First-principles data

LiMgAlSe₃ (space group Cc) was studied in G0W0 with spin-orbit coupling, where its theoretical Eg equals 4.67 eV.
In the lab, Cs3BAs2 (monoclinic) shows a band gap of 1.8 eV (single crystal). Within HSE06, Cs₃BAs₂ (space group C2/c) is found to have a theoretical Eg of 2.19 eV.
Within HSE06, In2SnSe (space group I-42d) (remark: without spin-orbit coupling) is found to have a theoretical Eg of 0.12 eV.
When LaMnAsO (P4/nmm) is measured, the band gap is 1.1 eV (ZrCuSiAs type, approximate value). Within r2SCANh, ZrCuSiAs-type LaMnAsO (space group P4/nmm) is found to have a theoretical Eg of 1.75 eV.
Within HSE06, Na₂ZnSiSe₄ (space group I4̄) is found to have a theoretical Eg of 3.26 eV.
MgZn₂₃Ga₂₄O₂₄N₂₄ (space group Cm) was studied in r2SCAN, where its theoretical Eg equals 0.83 eV.
η-Ta₂N₃ (space group Pnma) was studied in r2SCAN, where its theoretical Eg equals 0.00 eV.
FeSn(BO₃)₂ (space group R3̄) was studied in HSE06, where its theoretical Eg equals 3.09 eV.